Simulation summary

Calculations on Th(SO₄)(TeO₃) (P2₁/c) with r2SCAN yield a ΔH_f of -2.2 eV/atom.